First-principles data

## elementary step MoO2F* → MoO2* + F* on C-covered Mo(110) with 7.1 preadsorbed C atoms per nm², A = 1.12 nm²
rev-vdW-DF2 results
remark: this method missed its lab check on clean surfaces' barriers; the surface itself rearranges; the layer has a lower arrangement that the search missed; the barrier may be too high, as the path starts above the reactants' lowest state; the search may have missed a lower arrangement of the layer; may include a further rebuilding of the surface; DFT didn't follow the whole path
activation barrier from the adsorbed reactant: 0.58 eV

## ScPdGe in P-62m, structure optimized with r2SCAN
HSE06 + Boltzmann transport with a constant mean free path results
remark: the same calculation in r2SCAN missed its lab check
apparent carrier density from the size of the mean Hall coefficient at 295 K: 11.1 ×10²² cm⁻³
Hall mobility at 295 K per nm of mean free path: 0.392 cm²/(V s)

## elementary step *SiH3F → *SiH3 + *F on the Si/Ti-terminated (131) facet of TiSi2 (C54 structure, a < b < c)
optB88-vdW//rev-vdW-DF2 results
remark: the same calculation in rev-vdW-DF2 missed its lab check
activation barrier from the adsorbed reactant: 0.17 eV
energy of the transition state relative to the gas-phase reactant: -1.04 eV

## GaAl7N8 in Cm, Sb on Ga's site, an ordered alloy
DD-RSH-CAM results
remark: a further charge may be stable
highest stable charge: 2 e
lowest stable charge: -2 e

## clean W(110) surface, tetrakis(dimethylamido)hafnium adsorbed on a full inhibitor layer of hexanethiol (bound by HexSH → C6H13S* + ½ H2; 6.1 per nm²), less one molecule per cell,, supercell area of 1.48 nm²
transition-state theory on rev-vdW-DF2//r2SCAN+rVV10 results
remark: not checked against measurements; the reference layer relaxed to a lower form; with estimated vibrations
log10 of the rate constant of molecular desorption in s⁻¹ (150 °C): 12.4

## an isolated pair of neutral Ni and Lu atoms, lowest electronic state found, positive if the Lu end is positive
scalar-relativistic r2SCAN results
dipole moment (1.3 Å apart): 3.01 D
dipole moment (1.4 Å apart): 1.08 D
dipole moment (1.5 Å apart): 1.19 D
dipole moment (1.6 Å apart): 1.34 D
dipole moment (1.8 Å apart): 1.69 D
dipole moment (2 Å apart): 2.03 D

## gaseous InMe(NiPr2), name: (diisopropylamido)(methyl)indium
ωB97M-V without VV10//ωB97X-D3(BJ) results
dipole moment: 0.25 D

## gaseous SiCl2(OH2)
PBE0-D3(BJ) results
dipole moment: 3.14 D
HOMO energy: -7.04 eV
theoretical HOMO-LUMO gap: 5.86 eV
zero-point energy: 73.9 kJ/mol
standard entropy at 298 K: 339 J/(mol K)
harmonic wavenumber of the strongest infrared band: 635 cm-1

## elemental silicon-I, defect pair of substitutional selenium and substitutional arsenic, charge +1, atom: Si with 3 Si at 2.33 to 2.35 Å and 1 Se at 2.39 Å, 2.4 Å from the defect
r2SCAN ΔSCF results
remark: such values missed their lab check; one k-point can split like atoms by about 0.3 eV; the frozen core may make Si's shifts 10 to 20% too large
core-level Si 2p binding-energy shift (relative to the perfect crystal): 1.03 eV
initial-state part of the Si 2p shift (relative to the perfect crystal): 1.06 eV
final-state (screening) part of the Si 2p shift (relative to the perfect crystal): -0.03 eV

## glassy InGaZnO4, O atom (neighbours Ga at 1.84 Å (which has 4 O), Ga at 2.09 Å (5 O), Zn at 2.25 Å (5 O), In at 2.25 Å (6 O)), sample 1, generated by quenching, no defect introduced, smeared by 1 eV, energy axis anchored to the peak position measured for ZnO
LAK with a full core hole on r2SCAN geometries results
remark: not checked against measurements; a learned potential made the glass
peak cross-section of the O K-edge absorption (1st of 2 peaks): 1.15 Mb
peak cross-section of the O K-edge absorption (2nd of 2 peaks): 0.87 Mb

## aqueous cleavage of the Si-O bond of SiH-O at a corner of the cage Si4O6, whose other corners bear H (a cluster model of hydrogen silsesquioxane) by H3PO4, associative pathway, 3 additional explicit waters, etchant concentration 1 mol/L
ωB97M-V/SMD//B3LYP-D4 results
remark: this method missed its lab check; in ωB97M-V/SMD it lies below a neighboring minimum, so is no barrier from that side
Gibbs energy of the first transition state relative to the separated reactants (Si-O forms, 25 °C): 34.2 kJ/mol

## rock-salt MgO with 2 Be for Mg in 16 formula units, one quasi-random cell, (111) film at +1% biaxial strain, space group P1
PBEsol results
remark: not checked against measurements
strain energy relative to the stress-free cell: 3.7 meV per formula unit
mean in-plane stress (positive if tensile): 3.2 GPa